Simulation summary

formula  space group  case  theory  remark  result
(0001) Ag3LuO6 surface  P3121  slab: large  the study of adsorption in HSE06+D4 (starting from r2SCAN's structures)  -  HSE06-D4 adsorption energy of OH 1.87 eV
Sn3Ge20  Pm-3n  -  HSE06 hybrid DFT  -  calculated smallest direct band-gap energy E_g,dir 1.83 eV
Cs4BaCaH8  Cmmm  -  r2SCAN meta-GGA  -  volume 26.3 Å³/atom
FrGeCl3  Pm-3m  -  r2SCAN+rVV10  -  volume 29.1 Å³/atom
Mn4Cu3NaO12  Im-3  -  r2SCAN meta-GGA  -  shear elastic modulus 112 GPa; Young's modulus (Y) 289 GPa
SrSnN2  R-3m  -  r2SCAN+rVV10  -  net magnetic moment μ 0.00 Bohr magnetons per atom
Th3Sb2Te  Immm  -  r2SCAN meta-GGA  -  mass per unit volume 9.19 g/cc; energy relative to competing phases 16 meV per atom; E_coh per atom 5.33 eV/atom; D(E_F) 0.80 per eV per atom
beta-NaFeO2-type CdGeN2  -  -  r2SCANh  -  net magnetic moment μ 0.00 Bohr magnetons per atom
(111) ordered RbCdBr0.5Cl2.5 surface  Pmc21  -  r2SCAN+rVV10  -  surface energy 0.36 J m-2
Zr2Si3Te  Cmcm  -  r2SCAN meta-GGA  -  volume 20.0 Å³/atom
As23Te2S24Br23  P1  (001) surface  r2SCAN+rVV10  -  surface energy 0.25 J m-2
Al3AuSc2  R-3m  spin polarisation off  r2SCAN meta-GGA  -  volume 17.9 Å³/atom
2H-TaSe2  P63/mmc  -  r2SCAN+rVV10  -  maximum atomic magnetic moment μ_max 0.40 μ_B; magnetisation μ_0M 0.00 T; energy of the lowest non-ferromagnetic order relative to the ferromagnetic state -23 meV per magnetic atom
(110) Sn3NiAs4 surface  I-42m  spin polarisation off  r2SCAN+rVV10  -  surface energy 0.66 J m-2
GaPdBa2SiP  Pmm2  -  r2SCAN+rVV10  -  heat of formation -0.86 eV/atom
TaMnAl  Cmcm  (021) surface  r2SCAN meta-GGA  -  surface energy 2.50 J m-2
WCaB4  Cmmm  -  r2SCAN meta-GGA  -  mass per unit volume 7.02 g/cc; energy relative to competing phases 51 meV per atom; E_coh per atom 6.18 eV/atom; D(E_F) 0.11 per eV per atom
HgRbF3  P63cm  -  HSE06 (on a learned potential's structures, which DFT didn't relax again where its forces were small, with any size correction from that potential's own relaxations, and in HSE06's lattice)  here with no correction for the supercell's size  activation energy for fluorine migration in all three dimensions by the vacancy mechanism, calculated with HSE06 1.13 eV
Pa3Ge  I-42m  -  r2SCAN meta-GGA  -  heat of formation -0.22 eV/atom
(130) FeZr3Sb3 surface  Cmc21  -  r2SCAN meta-GGA  -  work function 4.12 eV
ε-ZnO2H2  -  -  r2SCAN meta-GGA  -  net magnetic moment μ 0.00 Bohr magnetons per atom
TeO3  R-3c  -  the study of doping limits (r2SCAN, against HSE06's band edges)  -  VBM-referenced Fermi energy at the hole-doping limit 1.03 eV; n-type doping limit below the conduction band minimum -2.06 eV
LaLiRb2H6  Fm-3m  -  r2SCAN+U, at the ground state's structure  -  estimated depth of the Ce³⁺ 5d level below the conduction band edge 0.27 eV
La5Tl2  Pnma  (011) surface  r2SCAN meta-GGA  on (011), next to La  E_a(CH4(g) dissociative adsorption, r2SCAN) 0.64 eV; activation barrier E_a for CH4(ads) dissociation calculated with the r2SCAN functional 0.84 eV; r²SCAN transition state energy for dissociative chemisorption of CH4 0.64 eV; dissociative chemisorption energy of CH4 with fragments on neighbouring sites at the r²SCAN level -0.61 eV
RaSiSe3  Pnma  -  r2SCAN meta-GGA  -  heat of formation -1.28 eV/atom
Ag2CdGeTe2Se2  C2  -  r2SCAN+rVV10  -  net magnetic moment μ 0.00 Bohr magnetons per atom
CrCa3N3  Cmcm  He_i  r2SCAN meta-GGA  -  Δμ_tot of the cell upon incorporation of a single He atom 0.00 μ_B
Ca6Te2O13  P1  -  r2SCAN meta-GGA  -  volume 13.8 Å³/atom
MgAl2Te4  I-4  (100) surface  r2SCAN+rVV10  -  surface energy 0.57 J m-2
ThPI  R-3m  Si_P  the study of a defect (r2SCAN+rVV10, against HSE06's band edges)  -  E_f(defect) at E_F = (E_V + E_C)/2 for the most favorable chemical potentials 1.66 eV
AlCuSiSe4  I-4  -  r2SCAN meta-GGA  -  K_0 46 GPa
(110) ordered Sn0.5Si0.5O2 surface  I41md  -  r2SCAN meta-GGA  -  surface energy 0.97 J m-2